DFT results

crystal  case  method  remark  result  measured
monoclinic CuAl (10-1)/monoclinic yttrium orthosilicate (11-1) interface  -  r2SCAN+rVV10 with HSE06 band edges  this method failed a lab check: a barrier's change between two metals on one substrate  electron barrier 1.49 eV; hole barrier 5.07 eV  -
interfacial Sb occupying an Ge-or-Si site in the NiSi0.5Ge0.5(10-1)/Si0.5Ge0.5(111) contact  2D concentration of 1.88×10¹⁴ atoms per cm²  HSE06  a nearly equal site gives another shift; an idealized interface; the same calculation in r2SCAN failed its lab check  energy relative to the main interface site (in place of Ge, in the interior of Si0.5Ge0.5) 1.05 eV; energy relative to the main interface site (in place of Ge, in the third atomic layer of Si0.5Ge0.5) 0.74 eV; energy relative to the main interface site (in place of Si, in the first atomic layer of NiSi0.5Ge0.5) 0.01 eV; energy relative to the main interface site (in place of Ge, in the first atomic layer of NiSi0.5Ge0.5) 0.00 eV; energy relative to the main interface site (in place of Ge, in the interior of NiSi0.5Ge0.5) 0.48 eV  -
cubic indium arsenide (110)/cubic indium phosphide (110) heterostructure  -  r2SCAN+rVV10 with HSE06 band edges  -  valence offset (film less substrate) 0.46 eV; conduction offset (film less substrate) -0.64 eV  the interface of InP with InAs: conduction band offset = 0.5 eV (InP's edge is the higher)
PdBi2–1L-α-In2Se3 (octahedral indium down) interface  -  r2SCAN+rVV10 with HSE06 band edges  this method failed a lab check: a barrier's change between two contacts, against spectra  electron barrier -0.474 eV; hole barrier 2.012 eV  -
β-AlGaO3–β-Al0.25In0.5Ga1.25O3 heterointerface, strained to β-Ga2O3 (010)  -  a dielectric-dependent hybrid+SOC  this method failed a lab check: barrier for holes  hole barrier from the first layer into the second -0.136 eV  -
cubic lead selenide (110) covered by tetragonal Zr5Te4 (100)  -  r2SCAN+rVV10  this method failed a lab check: work of separation  work of separation 0.50 J/m²  -
zinc-blende zinc telluride (100) covered by β′-NbRu (101)  -  r2SCAN+rVV10  -  shortest distance across 2.44 Å; interface dipole 0.67 eV  -
I-42d MgGeAs2(110) on I-42d CdGeAs2(110), fit 3  -  r2SCAN+rVV10  -  work of separation 1.02 J/m²; shortest distance across 2.41 Å; interface dipole 0.02 eV  -
Y5Sn3 on diamond(110)  -  r2SCAN  -  interface energy 3.66 J/m²  -
tetragonal Ba2HfS4 (001)/cubic cadmium sulfide (110) heterostructure  -  r2SCAN+rVV10 with HSE06 band edges  -  valence offset (film less substrate) 0.31 eV; conduction offset (film less substrate) -0.18 eV  -
a-Ti0.6Ca0.4O1.16N0.29/gallium nitride interface  -  r2SCAN  a learned potential made the glass  insulator density 3.288 g/cm³; insulator's optical permittivity 4.415  -
zirconium monogermanide/silicon (001)  -  r2SCAN  -  interface energy 0.80 J/m²  -
cubic gallium phosphide (110)/cubic SiGe (110) heterostructure, fit 2  -  r2SCAN+rVV10 with dielectric-dependent hybrid r2SCAN band edges  this method missed its lab check  valence offset (film less substrate) -0.85 eV; conduction offset (film less substrate) 0.43 eV  -
NaCl-type lanthanum bismuthide (100) covered by trigonal silver subfluoride (10-10)  -  r2SCAN+rVV10  -  work of separation 1.82 J/m²; shortest distance across 2.23 Å; contact potential 1.24 eV  -
1L-zirconium trisulfide/1L-Sb2Te2Se  -  HSE06 with r2SCAN's spin-orbit shift  -  theoretical lower sheet's gap 0.762 eV; theoretical upper sheet's gap 2.013 eV  -
trigonal hafnium disulfide (0001) covered by tetragonal Ag2BaGeS4 (110)  -  r2SCAN+rVV10  -  work of separation 0.38 J/m²; shortest distance across 2.47 Å; interface dipole -0.63 eV  -
hexagonal lead iodide (0001) [4H polytype] covered by antifluorite diiridium phosphide (111)  -  r2SCAN+rVV10  this method failed a lab check: work of separation  work of separation 0.85 J/m²  -
monoclinic lutetium niobate (010) covered by monoclinic boron carbide (010)  -  r2SCAN+rVV10  -  work of separation 1.70 J/m²; shortest distance across 1.41 Å; interface dipole 0.27 eV  -
β-Si3N4/Si(111) interface with Al substituted for Si  2D concentration of 0.49×10¹⁴ atoms per cm²  r2SCAN  includes band bending; an idealized interface; this method failed its lab check  potential step from the dopant (rise of Si3N4's bands against Si's) 0.22 eV  -
Ti3Rh5/zinc oxide (0001)  -  r2SCAN  -  interface energy -0.67 J/m²  -
silver (111) on top of aluminum nitride (10−10) (wurtzite structure)  -  r2SCAN+rVV10  this method failed its lab check  work of separation 1.51 J/m²; work of adhesion (at most twice the metal's surface energy) 1.51 J/m²; contact angle 77 degrees  -
a-Al2O3 covered by technetium  -  r2SCAN with HSE06 band edges  a learned potential made the glass; doubtful  hole barrier 4.197 eV  -
monoclinic SrGa4O7 (100) covered by monoclinic lithium orthotantalate (001)  -  r2SCAN+rVV10  -  work of separation 1.79 J/m²; shortest distance across 1.85 Å; interface dipole -1.44 eV  -
a-HfO2 covered by largely disordered LuMo  -  r2SCAN  a learned potential made the glass; this method failed its lab check  effective work function 3.488 eV  -
tetragonal silver tetrafluoroaurate (100) covered by orthorhombic scandium digermanide (010)  -  r2SCAN+rVV10  -  shortest distance across 1.85 Å; interface dipole -3.23 eV  -
P-for-Si substitution at the graded interface of SiO2 with (110)-oriented Si  2D concentration of 1.59×10¹⁴ atoms per cm²  HSE06  a nearly equal site gives another shift; energies inside the oxide are probably several eV too high; an idealized interface; this method failed its lab check  energy relative to the main interface site (in place of Si, in the interior of Si) 0.00 eV; energy relative to the main interface site (in place of Si, in the second atomic layer of Si) 0.00 eV; energy relative to the main interface site (in place of Si, in the interior of SiO2) 4.67 eV  -
monoclinic CaGa4O7 (100) covered by L12 ScRh3 (111)  -  r2SCAN+rVV10  -  shortest distance across 2.20 Å; interface dipole -0.04 eV  -
Ti2In5/silicon (001)  -  r2SCAN with HSE06 band edges  this method failed its lab check  electron barrier 0.43 eV; hole barrier 0.69 eV  -
monoclinic tantalum diantimonide (001) covered by hexagonal Mn5Ge3 (10-10)  -  r2SCAN+rVV10  -  work of separation 2.57 J/m²; shortest distance across 2.52 Å; contact potential 1.07 eV  -
Fm-3m NaCl(100) on F-43m AlP(100)  -  r2SCAN+rVV10 with HSE06 band edges  -  valence offset (film less substrate) -3.87 eV; conduction offset (film less substrate) 0.55 eV  -
rhenium trioxide/zinc oxide (0001)  -  r2SCAN  -  interface energy 0.77 J/m²  -
cadmium/4H-SiC (000-1)  -  r2SCAN with HSE06 band edges  this method failed its lab check  electron barrier 2.69 eV; hole barrier 0.44 eV  -